Computed values

formula; case; theory; remark; result
the aqueous cleavage of the Si-N bond of Si(NH2)2(OH)-NHSiH3 (a cluster model of silicon nitride) by H3PO4; 3 further explicit waters, etchant at 1 mol/L, associative path; DLPNO-CCSD(T)/CBS//B3LYP-D4 plus ωB97M-V/SMD solvation; this method missed its lab check; Gibbs energy of the product complex relative to the separated reactants (25 °C) -87.3 kJ/mol
gas-phase reaction Ir(acac)(cod) → Ir(acac) + cod; acac: acetylacetonato, cod: 1,5-cyclooctadiene; a collision-limit estimate on CCSD(T)//PBE0-D3(BJ); not checked against measurements; "log10 of an upper bound on the high-pressure rate constant in s⁻¹ (200 °C) -33.8; log10 of an upper bound on the high-pressure rate constant in s⁻¹ (300 °C) -24.3; log10 of an upper bound on the high-pressure rate constant in s⁻¹ (400 °C) -17.6"
NH₂ on a Si(100)-(2×1) slab whose dimer atoms each carry one Cl; molecular adsorption, coverage 0.85 nm⁻²; r2SCAN+rVV10; "at best metastable, as a reacted form is lower in r2SCAN+rVV10; a bond of the surface opens"; "vacuum level shift on adsorption -0.20 eV; magnitude of the adsorbate's Hirshfeld spin moment 0.00 μB"
Ge-O hydrolysis step in acidic wet etching of GeO₂ (modeled by the Ge(OH)₂F-OGe(OH)₃ cluster) with aqueous H₃O⁺; microsolvated by 3 extra waters, 1 mol/L etchant, associative route; LC-ωPBE-D3(BJ)/SMD//B3LYP-D4; "this method missed its lab check; probably too high, as the hydronium must stay beside the bond"; "Gibbs energy of the fourth transition state relative to the separated reactants (Ge-O breaks, 25 °C) 53.7 kJ/mol; Gibbs energy of the product complex relative to the separated reactants (25 °C) 39.0 kJ/mol"
the gas-phase dissociative electron attachment e⁻ + Si(GeH3)Cl3 → Si(GeH3)Cl2 + Cl⁻; -; CCSD(T)//ωB97X-D3(BJ); not checked against measurements; thermochemical threshold energy at 0 K 1.08 eV
CpH adsorbed on Cu(111); -; rev-vdW-DF2; -; "zero-point energy change on adsorption 0.01 eV; net Bader charge on the adsorbate -0.08 e; work function change on adsorption (one adsorbate per 0.9 nm²) -1.09 eV; highest harmonic wavenumber of the adsorbate 3122 cm-1"
amorphous oxide of In and Zn in the atomic ratio 2:1; "O atom (bonded to 3 In and 1 Zn; 3.73 Å from the defect) at interstitial H (charge +1; as a hydroxyl; nearest metals Zn at 2.7 Å, In at 2.7 Å, In at 2.9 Å, Zn at 3.0 Å and In at 3.2 Å)"; DFT (r2SCAN); "not checked against measurements; a learned potential made the glass; without the cell's charged background, about 0.2 eV higher per unit of positive charge; with the core hole its sign may differ"; "initial-state O 1s binding-energy shift (relative to its element's mean in the defect-free film) 0.35 eV; initial-state O 1s binding-energy shift (relative to the same atom without the defect) -0.36 eV"
the gas-phase dissociation MoO2Cl(OEt) → MoO2Cl + OEt; -; ωB97M-V//ωB97X-D3(BJ); "not checked against measurements; a structure keeps a stray imaginary mode"; bond dissociation energy at 0 K 4.06 eV
amorphous oxide of In and Zn in the atomic ratio 1:3; "O atom (bonded to 1 In and 3 Zn; 2.77 Å from the defect) at an O vacancy holding one H (charge -1; as H on metal; the missing O was bonded to 2 In and 2 Zn; nearest metals Zn at 1.8 Å, In at 2.0 Å, In at 2.3 Å, Zn at 2.4 Å and Zn at 3.3 Å)"; LAK on r2SCAN geometries; "such values missed their lab check; a learned potential made the glass; it may ionize in a larger cell; metals trap two of the electrons, and in HSE06 such forms are almost never as stable as charge +1"; quadrupole coupling C_Q of ¹⁷O 3.61 MHz
Ga–N hydrolysis (cluster: Ga(OH)₂(H₂O)-NH₂, model for: GaN, reagent and solvent: water); hydrolyzed in pure water, 3 more waters included explicitly; ωB97M-V/SMD//B3LYP-D4; "this method missed its lab check; the change with temperature is unreliable; the metal has fewer neighbors than in many solids, so may react far more easily than its film; the metal may hold too few waters; ωB97M-V's barriers on metals are below measured ones"; "Gibbs energy barrier at 80 °C (largest rise from the reactants or any minimum reached first) 57.6 kJ/mol; log10 of the Eyring rate per bond in s⁻¹ (80 °C, in pure water) 4.4; Gibbs energy barrier at 160 °C (largest rise from the reactants or any minimum reached first) 70.7 kJ/mol; log10 of the Eyring rate per bond in s⁻¹ (160 °C, in pure water) 4.4"
dissociation of Al(N(CH₃)₂)Cl* into AlCl* and N(CH₃)₂* on Al/Ni-terminated NiAl(110); -; r2SCAN+rVV10//rev-vdW-DF2; the same calculation in rev-vdW-DF2 missed its lab check; activation barrier from the adsorbed reactant 1.13 eV
gas-phase reaction WOF4 → WF4 + O; -; r2SCAN+rVV10//PBE0-D3(BJ); not checked against measurements; reaction enthalpy at 298 K 727.6 kJ/mol